Simulation summary

When O_i in a-InGaZnO4 (quench rate 270 K/ps) (at a site where it rests at charge 0 as a peroxide ion, with O bonded to Zn at 2.01 Å, Zn at 2.05 Å, In at 2.34 Å, and O bonded to Zn at 2.06 Å, Ga at 2.14 Å) is calculated with r2SCAN (remark: a learned potential made the glass; not checked against measurements, and a related check on crystals missed; one site in one model; includes a lasting rearrangement of the glass), the E(0/2-) - E_VBM is 0.46 eV.
When Li substituting for B in h-BN is calculated with DD-RSH-CAM, the E(+/0) - E_VBM is 1.22 eV and the E_CBM - E(+/0) is 5.51 eV.
We ran HSE06 on S substituting for O complexed with Sn substituting for Si in alpha-quartz SiO2 (No. 154) (net spin 1 μB at charge +3 and 0 μB at charge +2, in a metastable form at charge +2) (remark: it has rearranged away from the named sites; one charge is never the lowest (negative U); an unsure charge correction) and found that its E(3+/2+) - E_VBM is 1.61 eV and its E_CBM - E(3+/2+) is 6.21 eV.
When Ni_S in free-standing monolayer 1T-SnS2 is calculated with dielectric-dependent range-separated hybrid r2SCAN (remark: the defect holds the carrier little better than the perfect sheet does; the same atoms are lower as another defect; a charge is only barely stable; such values missed their lab check), the E(2+/+) - E_VBM is 0.67 eV, the E_CBM - E(2+/+) is 2.91 eV and the vacuum-aligned ε(+2/+1) is -7.35 eV.
When a Ge substitutional complexed with N in an interstitial position in Si (net spin 0 μB at charge +1 and 1 μB at charge 0) is calculated with HSE06, the E(+/0) - E_VBM is 0.51 eV and the E_CBM - E(+/0) is 0.63 eV.
We ran DD-RSH-CAM on Sr substituting for In in c-In2O3 (on the 8a site with 6 O neighbours at a mean 2.18 Å) (remark: the host's gap may be too wide; this method missed its lab check) and found that its E(+/-) - E_VBM is 1.77 eV and its E_CBM - E(+/-) is 1.91 eV.
When As substituting for N complexed with F substituting for N in GaN (net spin 1 μB at charge +1 and 0 μB at charge 0) is calculated with HSE06 (remark: one charge is never the lowest (negative U)), the E(+/0) - E_VBM is 1.96 eV and the E_CBM - E(+/0) is 1.25 eV.
When W on Si's site in Si2CN4 (Aea2) is calculated with G0W0 from r2SCAN + r2SCAN relaxation energies (remark: spin-orbit coupling matters here, and is left out; less sure for a partly filled d or f shell; the carriers may be the host's own; a charge may not be stable; the host's gap may be too narrow; not converged with the cell's size; not checked against measurements), the E(-/2-) - E_VBM is 5.04 eV.
When Gd substituting for Mo in hexagonal MoTe2 is calculated with r2SCAN+rVV10 with HSE06 band edges (remark: the carriers may be the host's own; this method missed its lab check; 4f levels left out), the E(0/-) - E_VBM is 0.47 eV, the E_CBM - E(0/-) is 0.72 eV, the E(-/2-) - E_VBM is 0.78 eV and the E_CBM - E(-/2-) is 0.41 eV.
We ran DD-r2SCAN on the O vacancy complexed with H in an interstitial position in baddeleyite-type HfO2 (on the O site with 3 Hf neighbours at a mean 2.08 Å, net spin 1 μB at charge +2 and 0 μB at charge +1, in a metastable form at charge +1) (remark: one charge is never the lowest (negative U); the pair isn't bound at some charges) and found that its E(2+/+) - E_VBM is 4.50 eV and its E_CBM - E(2+/+) is 2.08 eV.
We ran HSE06 on Mo substituting for Sn in rutile SnO2 (in its lowest form at each charge) (remark: not checked against measurements) and found that its E(2+/+) - E_VBM is 1.23 eV, its pressure coefficient of the energy separation from the VBM up to the (+2/+1) level is -1 meV/GPa and its d(EC − ET)/dp, +2/+1 level is 56 meV/GPa.
When Ta in an interstitial position in ordered In0.25Al0.75P (No. 215) (an ordered alloy) is calculated with DD-RSH-CAM (remark: a lower state may be missing; spin-orbit coupling matters here, and is left out; less sure for a partly filled d or f shell; a charge may not be stable; this method missed its lab check), the E(4+/2+) - E_VBM is 0.21 eV and the E_CBM - E(4+/2+) is 2.33 eV.
When Ta substituting for Cd in CdTe is calculated with HSE06 (remark: spin-orbit coupling matters here, and is left out; less sure for a partly filled d or f shell), the E(2+/+) - E_VBM is 0.41 eV and the E_CBM - E(2+/+) is 1.17 eV.
When Zr on Sc's site next to Zr on Sc's site in cubic Sc2O3 (Ia-3) (in its lowest form at each charge) is calculated with r2SCAN (remark: one charge would lose its carrier to a band; not checked against measurements), the E(0/-) - E_VBM is 4.62 eV, the pressure coefficient of the energy separation from the VBM up to the (0/-1) level is 15 meV/GPa and the d(EC − ET)/dp, 0/-1 level is -7 meV/GPa.
When Y substituting for La complexed with Y substituting for La in hexagonal La2O3 (in its lowest form at each charge) is calculated with r2SCAN (remark: its two charges lie on unlike sites or axes; one charge would lose its carrier to a band; not checked against measurements), the E(0/-) - E_VBM is 4.37 eV, the pressure coefficient of the energy separation from the VBM up to the (0/-1) level is 12 meV/GPa and the d(EC − ET)/dp, 0/-1 level is -10 meV/GPa.
When Co on Y's site in cubic Y2O3 (Ia-3) (on the Y site with 6 O neighbours at a mean 2.28 Å, net spin 3 μB at charge -1 and 2 μB at charge -2, in a metastable form at charge -1) is calculated with HSE06, the E(-/2-) - E_VBM is 4.95 eV and the E_CBM - E(-/2-) is 0.70 eV.